Calculated properties

DFT-r2SCAN run on orthorhombic MnNiGe (210) surface in Pnma, #62, terminated by Ge over Mn finished: surface relaxation Δz of the outer Ge atoms (relative to the slab center, outward positive) = 0.13 Å
DFT-r2SCAN run on TiRuSi (100) surface in Pnma, #62, terminated by Ti over Ru finished: surface relaxation Δz of the outer Ti atoms (relative to the slab center, outward positive) = -0.45 Å
DFT-r2SCAN run on Nb2W3Mo2 (10-11) surface in R-3m, #166, terminated by Nb over Mo finished: surface relaxation Δz of the outer Nb atoms (relative to the slab center, outward positive) = -0.21 Å
DFT-r2SCAN run on B2 NiSi in Pm-3m, (110) surface, ending in NiSi over NiSi finished: surface relaxation Δz of the outer Ni atoms (relative to the slab center, outward positive) = -0.13 Å, surface relaxation Δz of the outer Si atoms (relative to the slab center, outward positive) = 0.07 Å
DFT-r2SCAN run on MgPdF6 (0001) surface in R-3, #148, terminated by half a layer of Mg over 3 F finished: surface relaxation Δz of the outer Mg atoms (relative to the slab center, outward positive) = -2.07 Å
r2SCAN+rVV10 run on Ba4Si3Br2 (100) surface in P2_1/c, #14, terminated by Br over Br finished: surface relaxation Δz of the outer Br atoms (relative to the slab center, outward positive) = -0.43 Å
DFT-r2SCAN run on ScCu4In (100) surface in F-43m, #216, terminated by half a layer of Sc over 2 Cu finished: surface relaxation Δz of the outer Sc atoms (relative to the slab center, outward positive) = -0.35 Å
DFT-r2SCAN run on MoNiP2 (0001) surface in P6_3/mmc, #194, terminated by half a layer of Ni over P finished: surface relaxation Δz of the outer Ni atoms (relative to the slab center, outward positive) = -0.24 Å
DFT-r2SCAN run on bcc Na (211) surface, terminated by half a layer of Na over Na finished: surface relaxation Δz of the outer Na atoms (relative to the slab center, outward positive) = -0.30 Å
DFT-r2SCAN run on K4P2S6·4H2O in P21/c, (001) surface, ending in O (out of SO) over S (out of SO) and 2 H finished: surface relaxation Δz of the outer O atoms (relative to the slab center, outward positive) = 0.09 Å
r2SCAN+rVV10 run on C4H6CdClN3O3S in P-1, (10-2) surface, ending in H (out of O2H) over 2 O (out of O2H) and C finished: surface relaxation Δz of the outer H atoms (relative to the slab center, outward positive) = 0.02 Å
DFT-r2SCAN run on VRhAs (100) surface in Pnma, #62, terminated by V over Rh finished: surface relaxation Δz of the outer V atoms (relative to the slab center, outward positive) = -0.44 Å
DFT-r2SCAN run on CuWO4 (01-1) surface in P-1, #2, terminated by O over Cu finished: surface relaxation Δz of the outer O atoms (relative to the slab center, outward positive) = -0.04 Å
DFT-r2SCAN run on gamma-TiCu (001) surface in P4/nmm, #129, terminated by Cu over Ti finished: surface relaxation Δz of the outer Cu atoms (relative to the slab center, outward positive) = 0.04 Å
DFT-r2SCAN run on YPdAu2 (010) surface in Pmmn, #59, terminated by half a layer of Au over YPd finished: surface relaxation Δz of the outer Au atoms (relative to the slab center, outward positive) = -0.11 Å
DFT-r2SCAN run on K2Hg7 (10-10) surface in P-3m1, #164, terminated by half a layer of Hg over 2 Hg finished: surface relaxation Δz of the outer Hg atoms (relative to the slab center, outward positive) = -0.18 Å
DFT-r2SCAN run on Ca4ScZn5 (110) surface in P4/mmm, #123, terminated by Ca4ScZn5 over Ca4ScZn5 finished: surface relaxation Δz of the outer Ca atoms (relative to the slab center, outward positive) = 0.20 Å, surface relaxation Δz of the outer Sc atoms (relative to the slab center, outward positive) = -0.29 Å, surface relaxation Δz of the outer Zn atoms (relative to the slab center, outward positive) = -0.19 Å
DFT-r2SCAN run on YZnAsO (101) surface in P4/nmm, #129, terminated by Y over ZnO finished: surface relaxation Δz of the outer Y atoms (relative to the slab center, outward positive) = -0.25 Å
DFT-r2SCAN run on BaBiO2I (130) surface in Cmcm, #63, terminated by BaBiO2I over BaBiO2I finished: surface relaxation Δz of the outer Ba atoms (relative to the slab center, outward positive) = -0.21 Å, surface relaxation Δz of the outer Bi atoms (relative to the slab center, outward positive) = -0.01 Å, surface relaxation Δz of the outer O atoms (relative to the slab center, outward positive) = -0.17 Å, surface relaxation Δz of the outer I atoms (relative to the slab center, outward positive) = 0.11 Å
r2SCAN+U run on CaMoO3 (010) surface in P2_1/c, #14, terminated by 2 O over O finished: surface relaxation Δz of the outer O atoms (relative to the slab center, outward positive) = -0.20 Å
DFT-r2SCAN run on BaSrTi2O6 (101) surface in P4/mmm, #123, terminated by half a layer of SrO over TiO2 finished: surface relaxation Δz of the outer O atoms (relative to the slab center, outward positive) = -0.05 Å, surface relaxation Δz of the outer Sr atoms (relative to the slab center, outward positive) = -0.20 Å
r2SCAN+U run on MnCrF4 in P21/c, (010) surface, ending in F over F and MnCr finished: surface relaxation Δz of the outer F atoms (relative to the slab center, outward positive) = -0.06 Å
r2SCAN+rVV10 run on CrSbSe3 (101) surface in Pnma, #62, terminated by Sb over half a layer of Se and Se finished: surface relaxation Δz of the outer Sb atoms (relative to the slab center, outward positive) = -0.25 Å
DFT-r2SCAN run on stranskiite (CuZn2(AsO4)2), (011) surface plane, terminated by Zn over O finished: surface relaxation Δz of the outer Zn atoms (relative to the slab center, outward positive) = -0.67 Å
DFT-r2SCAN run on Y2BiO2 in I4/mmm, (103) surface, ending in O over Y2Bi finished: surface relaxation Δz of the outer O atoms (relative to the slab center, outward positive) = 0.02 Å
DFT-r2SCAN run on Ba3GeO5 (100) surface in P4/ncc, #130, terminated by Ba over O finished: surface relaxation Δz of the outer Ba atoms (relative to the slab center, outward positive) = -0.37 Å
DFT-r2SCAN run on ThCo in Cmcm, (110) surface, ending in Th over Co finished: surface relaxation Δz of the outer Th atoms (relative to the slab center, outward positive) = -0.07 Å
r2SCAN+U run on KNiGa2(PO4)3·2H2O (20-1) surface in C2/c, #15, terminated by O over O, O and O finished: surface relaxation Δz of the outer O atoms (relative to the slab center, outward positive) = -0.09 Å
r2SCAN+rVV10 run on SbSiTe3 (0001) surface in R-3, #148, terminated by 3 Te over Si finished: surface relaxation Δz of the outer Te atoms (relative to the slab center, outward positive) = 0.01 Å
DFT-r2SCAN run on NH4Zn4(NH3)(PO4)3 (01-1) surface in P-1, #2, terminated by H (out of H2O) over O, HO (out of H2O) and N finished: surface relaxation Δz of the outer H atoms (relative to the slab center, outward positive) = -1.26 Å
r2SCAN+rVV10 run on BaSrAg2P2 (0001) surface in P-3m1, #164, terminated by half a layer of Sr over AgP (remark: The ionisation energy lies outside the usual range, so it may be wrong) finished: surface relaxation Δz of the outer Sr atoms (relative to the slab center, outward positive) = -0.37 Å
r2SCAN+rVV10 run on In2Te2Se (010) surface in Cc, #9, terminated by TeSe over In finished: surface relaxation Δz of the outer Se atoms (relative to the slab center, outward positive) = -0.07 Å, surface relaxation Δz of the outer Te atoms (relative to the slab center, outward positive) = 0.21 Å